Task: estimate the ωB97M-V/SMD//B3LYP-D4 result for the first TS of the aqueous AlCl2(H2O)-PH2 + H3PO4 reaction (Al-P bond breaking, cluster model of AlP) (3 further explicit waters, etchant at 1 mol/L, a path on which the metal first binds the new group; at this point: H transfer).
Answer: Wiberg bond order between the central Al and the leaving P 0.66, IAO-derived charge of the aluminum center 1.05 e and IAO atomic charge on the departing P atom -0.16 e